Computed values

According to WC, a palladium-on-zinc substitution in Zn<sub>2</sub>SiO<sub>4</sub> (zinc silicate) (No. 122) (substituted fraction x = 1/12) has a cell spin magnetic moment of 2 μ_B and a highest spin magnetic moment among all atomic sites of 1.282 μ_B.
According to r2SCAN, P substituting for O in scheelite-type YVO4 (I41/a) (1 in 16) has a cell spin magnetic moment of 1 μ_B and a highest spin magnetic moment among all atomic sites of 0.368 μ_B.
According to r2SCAN, a hydrogen-on-oxygen substitution in spinel nickel germanate (substituted fraction x = 1/16) has a cell spin magnetic moment of 15 μ_B and a highest spin magnetic moment among all atomic sites of 1.683 μ_B.
According to rVV10, Fe substituting for Mo (site 1 of 3) in WMo3SSe7 (Pm) (1 in 12) has a cell spin magnetic moment of 2 μ_B and a highest spin magnetic moment among all atomic sites of 1.306 μ_B.
According to r2SCAN, a lead-on-aluminum substitution in CrAlF<sub>6</sub> (No. 148) (substituted fraction x = 1/4) has a cell spin magnetic moment of 11 μ_B and a highest spin magnetic moment among all atomic sites of 2.550 μ_B.
At the rMS-RPBEl level, a neutral Sc vacancy (site 4 of 5) in YSc5InN7 (Cm) (28-atom cell) (remark: doubtful: the moment doesn't fit the electron count, so bands are partly filled on this k-mesh) shows a cell spin magnetic moment of 2.126 μ_B and a highest spin magnetic moment among all atomic sites of 0.334 μ_B.
According to PBEsol, a nickel-on-zinc substitution in zinc-blende ZnS (No. 216) (substituted fraction x = 1/16) has a cell spin magnetic moment of 2 μ_B and a highest spin magnetic moment among all atomic sites of 1.166 μ_B.
At the r2SCAN level, a bismuth-on-selenium substitution (site 1 of 3) in Ag<sub>3</sub>PSe<sub>4</sub> (No. 31) (substituted fraction x = 1/16) (remark: doubtful) shows a cell spin magnetic moment of 1 μ_B and a highest spin magnetic moment among all atomic sites of 0.272 μ_B.
At the r2SCAN level, Fe substituting for Ge in post-perovskite MgGeO3 (Cmcm) (8.33% Fe) shows a cell spin magnetic moment of 4 μ_B and a highest spin magnetic moment among all atomic sites of 3.270 μ_B.
According to TASK, a Sr atom occupying a Rb lattice site (Sr_Rb) in RbK2Bi (Fm-3m, no. 225) (1 in 8) (remark: doubtful) has a cell spin magnetic moment of 1 μ_B.
According to r2SCAN+rVV10, an antimony-on-sulfur substitution (site 3 of 3) in Pb<sub>6</sub>S<sub>5</sub>Se (No. 47) (substituted fraction x = 1/10) (remark: doubtful) has a cell spin magnetic moment of 0.111 μ_B and a highest spin magnetic moment among all atomic sites of 0.033 μ_B.
At the LDA level, a bromine-on-sulfur substitution in ReSSe (No. 119) (substituted fraction x = 1/8) (remark: doubtful: the moment doesn't fit the electron count, so bands are partly filled on this k-mesh) shows a cell spin magnetic moment of 0.713 μ_B and a highest spin magnetic moment among all atomic sites of 0.130 μ_B.